AlBN2 (P3m1) was studied in PET-OMAD-S (machine-learned potential), where its average volume per atom equals 8.2 A^3/atom.
TiSiO4 (P63mc) (biaxially strained by +1% in the (0001) plane) was studied in PBEsol, where its average volume per atom equals 20.9 A^3/atom.